First-principles data

AgTlSn$_2$Cl$_6$ in #1, neutral Ag on the Sn site ($\mathrm{Ag_{Sn}}$) (6-fold site), 30-atom supercell, referenced to the pure elements; HSE06 hybrid DFT (remark: doubtful: it includes the strain energy of another functional's geometry); formation enthalpy 1.9 eV
Ca$_3$MgIn$_{12}$ in #123, neutral Mg on the Ca site ($\mathrm{Mg_{Ca}}$) (site 1 of 2), 32-atom supercell, referenced to the pure elements; PET-MAD-S 1.6 (machine-learned potential); formation enthalpy 1.4 eV
MgCd3Hg4Te8 in Pm, neutral Te vacancy (site 6 of 8), 32-atom cell, from the pure elements; r²SCAN+rVV10; formation enthalpy 2.2 eV
TiTa$_2$Nb$_5$ in #139, neutral Nb on the Ti site ($\mathrm{Nb_{Ti}}$), 32-atom supercell, referenced to the pure elements; r²SCAN+rVV10+SOC (remark: doubtful: it includes the strain energy of another functional's geometry); formation enthalpy -0.2 eV
Ga$_5$N$_2$P$_2$Sb in #8, neutral vacant Ga site ($\mathrm{Va_{Ga}}$) (site 3 of 5), 30-atom supercell, referenced to the pure elements; DFT (PBEsol); formation enthalpy 2.4 eV
V$_5$Cr in #194, neutral vacant vanadium site ($\mathrm{Va_{V}}$) (16-fold site), 36-atom cell, V-rich growth conditions; r2SCAN meta-GGA; formation enthalpy 5.4 eV
PdCu$_2$Se$_4$ in #74, neutral vacant Se site ($\mathrm{Va_{Se}}$) (next to 2 Cu and 2 Pd), 28-atom supercell, referenced to the pure elements; rev-vdW-DF2 (remark: doubtful: it includes the strain energy of another functional's geometry); formation enthalpy 1.2 eV
Mn$_2$Cl$_2$BrI in #8, neutral vacant I site ($\mathrm{Va_{I}}$), 24-atom supercell, referenced to the pure elements; rVV10 (remark: doubtful); formation enthalpy 2.5 eV
Ga4Al2P3Sb3 in Pm, neutral Ga-on-Sb antisite (next to 1 Al and 3 Ga), 24-atom cell, from the pure elements; SOGGA (remark: doubtful); formation enthalpy 0.7 eV
α-K$_2$ZnBr$_4$, neutral vacant K site ($\mathrm{Va_{K}}$) (site 2 of 2), 28-atom supercell, referenced to the pure elements; TM (remark: doubtful: it includes the strain energy of another functional's geometry); formation enthalpy 4.8 eV
Al$_7$P$_2$As$_3$Sb$_2$ in #160, neutral vacant Al site ($\mathrm{Va_{Al}}$) (site 4 of 7), 56-atom supercell, referenced to the pure elements; DFT (PBEsol) (remark: doubtful); formation enthalpy 3.6 eV
Ti$_2$Ta$_2$CoAl$_7$ in #44, neutral vacant Ti site ($\mathrm{Va_{Ti}}$) (site 1 of 2), 24-atom supercell, referenced to the pure elements; HSE06 hybrid DFT (remark: doubtful: it includes the strain energy of another functional's geometry); formation enthalpy 2.4 eV
V$_4$W$_5$ in #139, neutral W on the vanadium site ($\mathrm{W_{V}}$), 27-atom cell, W-rich growth conditions; HSE06 hybrid DFT (remark: doubtful: it includes the strain energy of another functional's geometry); formation enthalpy -0.3 eV
PdV$_2$S$_2$Se$_4$ in #12, neutral vacant vanadium site ($\mathrm{Va_{V}}$), 27-atom supercell, referenced to the pure elements; PET-OMat-S (machine-learned potential) (remark: doubtful: it includes the strain energy of another functional's geometry); formation enthalpy 4.2 eV
Mg$_3$Y in #221, neutral vacant Y site ($\mathrm{Va_{Y}}$), 32-atom cell, Y-rich growth conditions; vdW-DF3-opt2 (remark: doubtful: it includes the strain energy of another functional's geometry); formation enthalpy 1.7 eV
RhPt$_2$Cu$_5$ in #139, neutral Cu on the Pt site ($\mathrm{Cu_{Pt}}$), 32-atom supercell, referenced to the pure elements; GAM (remark: doubtful: it includes the strain energy of another functional's geometry); formation enthalpy 0.0 eV
Sr$_{11}$Ca in #123, neutral vacant Sr site ($\mathrm{Va_{Sr}}$) (site 2 of 5), 24-atom cell, Sr-rich growth conditions; SevenNet-l3i5 (machine-learned potential); formation enthalpy 0.3 eV
La2FeGe4 in Amm2, neutral Ge vacancy (site 4 of 4), 35-atom cell, from the pure elements; DFT (PBEsol); formation enthalpy 1.8 eV
Pt$_8$Te in #139, neutral vacant Pt site ($\mathrm{Va_{Pt}}$) (next to 11 Pt and 1 Te), 27-atom cell, Pt-rich growth conditions; DFT-LDA (remark: doubtful: it includes the strain energy of another functional's geometry); formation enthalpy 1.1 eV
Au$_2$AgInSb in #156, neutral Sb on the In site ($\mathrm{Sb_{In}}$), 30-atom supercell, referenced to the pure elements; r2SCAN meta-GGA; formation enthalpy 0.6 eV
Sc$_6$AlN$_7$ in #148, neutral native N interstitial ($\mathrm{N_{i}}$), 28-atom supercell, referenced to the pure elements; AM05 (remark: doubtful: it includes the strain energy of another functional's geometry); formation enthalpy 2.7 eV
Y$_3$NiIn$_3$Si$_2$ in #157, neutral Y on the In site ($\mathrm{Y_{In}}$), 27-atom supercell, referenced to the pure elements; r²SCAN+SOC (remark: doubtful: it includes the strain energy of another functional's geometry); formation enthalpy 0.1 eV
Al8Ge in I4/mmm, neutral Al vacancy (next to 11 Al and 1 Ge), 27-atom cell, Ge-rich; SCAN+rVV10 (remark: doubtful: it includes the strain energy of another functional's geometry); formation enthalpy 0.6 eV
SrMgAg$_5$ in #119, neutral H interstitial defect ($\mathrm{H_{i}}$), 28-atom supercell, referenced to the pure elements; r2SCAN meta-GGA; formation enthalpy 0.2 eV
KInW$_2$O$_8$ in #164, neutral native O interstitial ($\mathrm{O_{i}}$), 36-atom supercell, referenced to the pure elements; DFT (PBEsol); formation enthalpy 0.8 eV
LaPd$_4$Ag$_2$ in #139, neutral Ag on the Pd site ($\mathrm{Ag_{Pd}}$), 28-atom supercell, referenced to the pure elements; PET-OMat-S (machine-learned potential); formation enthalpy 0.3 eV
Ba$_2$Au$_2$Al$_6$Si$_3$ in #107, neutral vacant Si site ($\mathrm{Va_{Si}}$) (site 2 of 3), 26-atom supercell, referenced to the pure elements; PET-OMAD-S (machine-learned potential); formation enthalpy 1.2 eV
Fr$_2$GeAs$_2$ in #15, neutral Li interstitial defect ($\mathrm{Li_{i}}$), 30-atom supercell, referenced to the pure elements; r²SCAN+D3(BJ)-ATM; formation enthalpy 0.5 eV
Hg$_3$Zn$_5$S$_4$Te$_4$ in #6, neutral native Hg interstitial ($\mathrm{Hg_{i}}$), 32-atom supercell, referenced to the pure elements; rev-vdW-DF2 (remark: doubtful: it includes the strain energy of another functional's geometry); formation enthalpy 1.9 eV
Sc$_4$SiSe$_3$ in #139, neutral vacant Se site ($\mathrm{Va_{Se}}$) (site 2 of 2), 32-atom supercell, referenced to the pure elements; SevenNet-0 (machine-learned potential); formation enthalpy 3.7 eV
Mg$_3$VO$_4$ in #221, neutral vacant O site ($\mathrm{Va_{O}}$) (next to 6 Mg), 32-atom supercell, referenced to the pure elements; DFT (PBEsol); formation enthalpy 6.8 eV
Rb$_2$CdZn$_2$S$_4$ in #12, neutral vacant Zn site ($\mathrm{Va_{Zn}}$), 36-atom supercell, referenced to the pure elements; DFT (PBEsol); formation enthalpy 3.1 eV